Calculated properties

We ran r²SCAN on an In atom (neighbours O at 2.07, 2.14, 2.16, 2.20, 2.28 and 2.60 Å; nearest metal Ga at 2.88 Å; 3.92 Å from the defect) at an O vacancy (charge +2; the missing O was bonded to 1 In, 1 Ga and 1 Zn; nearest metals Zn at 2.2 Å, Ga at 3.0 Å, Zn at 3.4 Å, In at 3.4 Å and Zn at 3.4 Å) in amorphous InGaZnO4 of low density (5.24 g/cm³) (remark: not checked against measurements; a learned potential made the glass; the structure isn't a minimum in HSE06; includes a lasting rearrangement of the glass; without the cell's charged background, about 0.2 eV higher per unit of positive charge; with the core hole its sign may differ) and found that its initial-state In 1s binding energy relative to the average for indium in the defect-free film is 0.43 eV and its defect-induced initial-state shift in the In 1s binding energy of the same atom is 0.67 eV.